Compound  Space group  System  Functional  Remark  Result
Pb$_3$Se$_2$Te  Immm  (001)-oriented surface, 6.6 Å thick film  LAK  doubtful: it includes the strain energy of another functional's geometry  surface energy γ 0.6 J m-2
sodium bismuth sulfide (NaBiS$_2$)  Fdd2  (010)-oriented surface, 8.7 Å thick film  GGA-PBEsol  -  surface energy γ 0.3 J m-2
Mg-Ag compound MgAg  Pm$\bar{3}$m  (110)-oriented surface, 9.1 Å thick film  LDA  doubtful  near-Fermi-level density of states (DOS, window half-width ≈ 0.2 eV) 0.398 states/eV per atom
zirconium nitride (ZrN)  P6$_3$/mmc  neutral vacant N site, N-rich case, periodic cell with 36 atoms  r²SCAN  -  defect formation enthalpy ΔH$_f$ 3.8 eV
SnSeS  P1  ultrathin sheet, 1-layer  HSE06@PBE  doubtful  ionization potential 6.8 eV
ordered Cd$_{0.8}$Zn$_{0.2}$S$_{0.6}$Se$_{0.4}$  R3m  Cd-site Al (site 2 of 4), x_Al = 8.33%  r²SCAN  doubtful  cell spin magnetic moment 0.008 Bohr magnetons; max. atomic spin moment m$_s$ 0.000 Bohr magnetons
MoSeTe  P$\bar{3}$m1  ultrathin sheet, 2 layers thick  RPBE  -  calculated E$_g$ (direct) 1.298 eV
L10 PdAu  P4/mmm  -  PET-MAD-S 1.6 (machine-learned potential)  -  cell volume per atom 16 A^3/atom